Simulation summary

compound; space group; functional; result
RbSeCN; Cm, no. 8; HSE06; calculated least direct gap 4.78 eV
LiLuTl6; Fm-3m; r2SCAN; formation energy -0.12 eV per atom
Cs3Na3Bi2; R-3m; r2SCAN+rVV10; volume 47.0 Å³ per atom
CuZnP; F-43m; r2SCAN; "electronic permittivity 19.17; lowest optical vibration at Γ 109 cm⁻¹; highest vibration at Γ, with the longitudinal shift 277 cm⁻¹"